Computed values

formula  symmetry  system  method  distance between the In-As neighbours that the load stretches most (at 10% biaxial strain) [Å]  distance between the In-As neighbours that the load stretches most (at 12% biaxial strain) [Å]  distance between the In-As neighbours that the load stretches most (at 14% biaxial strain) [Å]  distance between the In-As neighbours that the load stretches most (at 16% biaxial strain) [Å]  distance between the In-As neighbours that the load stretches most (at 18% biaxial strain) [Å]  distance between the In-As neighbours that the load stretches most (at 20% biaxial strain) [Å]
indium arsenide  F-43m, #216  stretched equally in all directions within (100), thickness unconstrained  r2SCAN  2.730  2.747  2.766  2.785  2.802  2.817